Calculated properties

At the rev-vdW-DF2//r2SCAN+rVV10 level, the reaction BuPO3H2 → O2P(OH)Bu* + H* (by O-H scission; BuPO3H2 = butylphosphonic acid) on Mo(110) (clean surface) (1.12 nm² supercell) (remark: not checked against measurements) shows a reaction energy (from the separated reactants to the adsorbed products, with the surface annealed) of -3.47 eV.
At the rev-vdW-DF2 level, the CH3CHC(O)CHC + O → CH3CC(O)CHC + OH reaction with all species adsorbed on Ru(0001) (remark: not checked against measurements) shows a reaction energy (each species adsorbed separately) of 0.93 eV.